Computed values

At the r2SCAN meta-GGA level, F bound to the N vacancy in TiTaN2 in I41/amd (F surrounded by 3 Ta, 3 Ti and 12 N) (remark: not checked against measurements; the real crystal is probably full of vacancies, unlike this ideal one) shows a binding energy of interstitial F to the vacancy (positive if they attract, without zero-point energy) of 3.23 eV and a binding energy of interstitial F to the vacancy (positive if they attract, with zero-point energy) of 3.27 eV.

According to PBEsol on rescaled r2SCAN geometries, F bound to the C vacancy in Ti2CN in I41/amd (F with 6 NN Ti, one host atom moved: N_N → N_C) (remark: not checked against measurements; the lowest interstitial has a host atom off its site, which may take a high barrier to reach; in the undisturbed crystal it would dissolve less, bind to vacancies much more strongly and perhaps move faster; the lone vacancy reconstructs, with one N atom moved from its own site to a site of C) has a binding energy of interstitial F to the vacancy (positive if they attract, without zero-point energy) of 4.43 eV and a binding energy of interstitial F to the vacancy (positive if they attract, with zero-point energy from r2SCAN) of 4.44 eV.

At the r2SCAN meta-GGA level, F bound to the C vacancy in ZrC in Fm-3m (F adjacent to 6 Zr) (remark: not checked against measurements) shows a binding energy of interstitial F to the vacancy (positive if they attract, without zero-point energy) of 4.25 eV and a binding energy of interstitial F to the vacancy (positive if they attract, with zero-point energy) of 4.26 eV.

According to PBEsol on rescaled r2SCAN geometries, F bound to the C vacancy in MoC in P-6m2 (F adjacent to 6 Mo and 8 C) (remark: not checked against measurements) has a binding energy of interstitial F to the vacancy (positive if they attract, without zero-point energy) of 4.60 eV and a binding energy of interstitial F to the vacancy (positive if they attract, with zero-point energy from r2SCAN) of 4.61 eV.

At the PBEsol on rescaled r2SCAN geometries level, F bound to the Al vacancy in Ni2Al3 in P-3m1 (most stable of the nonequivalent Al vacancy sites, F neighboring 2 Al, one Ni displaced from its regular site to a lattice site of Al) (remark: not checked against measurements; includes the vacancy's move to another kind of site) shows a binding energy of interstitial F to the vacancy (positive if they attract, without zero-point energy) of 0.84 eV and a binding energy of interstitial F to the vacancy (positive if they attract, with zero-point energy from r2SCAN) of 0.84 eV.